Simulation summary

| Formula | Case | Method | Lowest unoccupied level of the slab (after the step, with any gaseous product gone, relative to vacuum) [eV] |
|---|---|---|---|
| β-Si3N4(0001) with 6.0 × 10¹⁴ NH2/cm² and 6.0 × 10¹⁴ NH/cm² | etch step (*N)2(*NH)Si(CF3) + HF(g) → (*N)2(*NH)SiF + CHF3(g) (HF replacing CF3), in-plane cell area of 1.50 nm² | HSE06-D3(BJ)//r2SCAN+rVV10 | -0.74 |